DFT results

Q: What does r2SCAN+SOC give for BaPt2Zn2 (I4/mmm) (remark: doubtful: it includes the strain energy of another functional's geometry)?
A: The formation energy per atom is -0.66 eV/atom.

Q: What does r2SCAN+SOC give for TiMoRu (P4/nmm) (remark: doubtful: it includes the strain energy of another functional's geometry)?
A: The formation energy per atom is -0.28 eV/atom.

Q: What does HSE06 give for ordered GaAs0.8Sb0.2 (I-4m2)?
A: The formation energy per atom is -0.40 eV/atom.

Q: What does r2SCAN+D4 give for In2Al5Sb7 (R3m)?
A: The formation energy per atom is -0.22 eV/atom.

Q: What does PBEsol give for K2SrIn (P4/mmm)?
A: The formation energy per atom is 0.14 eV/atom.

Q: What does PBEsol give for CaIrAg (Imma)?
A: The formation energy per atom is -0.24 eV/atom.

Q: What does r2SCAN+rVV10 give for Ir4PdPt3 (I4/mmm)?
A: The formation energy per atom is 0.14 eV/atom.

Q: What does PET-MAD-S 1.6 (machine-learned potential) give for Cu2VTe2S2 (Cmm2) (remark: doubtful: it includes the strain energy of another functional's geometry)?
A: The formation energy per atom is -0.48 eV/atom.

Q: What does HSE06 give for β-beryllium oxide (remark: doubtful: it includes the strain energy of another functional's geometry)?
A: The formation energy per atom is -2.85 eV/atom.
In the lab, BeO (hexagonal, P63mc) shows a formation enthalpy of -610.9 kJ/mol (293 K).

Task: estimate the r2SCAN result for HgZn2S3 (Imm2).
Answer: formation energy per atom -0.71 eV/atom

Q: What does SevenNet-0+D3(BJ) (machine-learned potential) give for In3Al2As2Sb3 (R3m)?
A: The formation energy per atom is -0.12 eV/atom.

Q: What does r2SCAN+rVV10 give for ruthenium monoboride (RuB) (P-6m2) (remark: doubtful: it includes the strain energy of another functional's geometry)?
A: The formation energy per atom is -0.36 eV/atom.

Task: estimate the PBEsol result for Sb2ScAlO6 (R3m).
Answer: formation energy per atom -2.27 eV/atom

Task: estimate the r2SCAN result for InGa5P3Sb3 (P3m1).
Answer: formation energy per atom -0.24 eV/atom

Q: What does LDA give for MnCo2Sn3 (Cmmm) (remark: doubtful: it includes the strain energy of another functional's geometry)?
A: The formation energy per atom is -0.07 eV/atom.

Task: estimate the LDA result for VCu (Pm-3m).
Answer: formation energy per atom 0.30 eV/atom

Task: estimate the HSE06 result for PbCdSn2Te4 (P2/m).
Answer: formation energy per atom -0.34 eV/atom

Q: What does rev-vdW-DF2 give for TiAuAl (P-6m2)?
A: The formation energy per atom is -0.50 eV/atom.

Task: estimate the r2SCAN result for SrAu2O2 (I4_1/amd).
Answer: formation energy per atom -1.23 eV/atom

Q: What does PBEsol give for InAl3AsSb3 (Pm)?
A: The formation energy per atom is -0.14 eV/atom.

Q: What does r2SCAN give for Be2Mg2SeTe3 (R3m)?
A: The formation energy per atom is -0.81 eV/atom.

Q: What does PBEsol give for Sc2Ni2Zn (Immm)?
A: The formation energy per atom is -0.51 eV/atom.

Q: What does LDA give for TaRu3AlZn (I4/mmm)?
A: The formation energy per atom is -0.39 eV/atom.

Q: What does HSE06 give for B2SiGe3P2 (C2)?
A: The formation energy per atom is -0.06 eV/atom.

Q: What does r2SCAN give for InGaPAs (P3m1)?
A: The formation energy per atom is -0.40 eV/atom.

Q: What does LDA give for Ca4N2ClI (P-6m2) (remark: doubtful: it includes the strain energy of another functional's geometry)?
A: The formation energy per atom is -1.72 eV/atom.

Task: estimate the MACE-MPA-0 (machine-learned potential) result for CuSc3N2S2 (P-4m2).
Answer: formation energy per atom -1.35 eV/atom

Task: estimate the LDA result for HfFeIrTl (F-43m).
Answer: formation energy per atom -0.19 eV/atom

Q: What does r2SCAN+D3(BJ)+SOC give for Mg3PdZn2 (P4/mmm)?
A: The formation energy per atom is -0.32 eV/atom.

Q: What does PBEsol give for FrCs3I4 (Cmmm)?
A: The formation energy per atom is -1.68 eV/atom.

Task: estimate the r2SCAN-L result for CoZnSi (P2_1/m) (remark: doubtful: it includes the strain energy of another functional's geometry).
Answer: formation energy per atom -0.18 eV/atom

Task: estimate the r2SCAN result for CdHg5S2Se4 (P1).
Answer: formation energy per atom -0.33 eV/atom